First-principles data

delafossite CoPtO₂, sheared by +0.75% between the [0001] and [112̄0] axes by CHGNet 0.3.0 (machine-learned potential) -> energy relative to the unstrained cell 0.067 meV/atom, shear stress 0.268 GPa
AgNaF₆ [R3̄, rhombohedral], [11̄00] axis strained uniaxially by +1% by DFT-HSE06 -> theoretical band gap 3.6 eV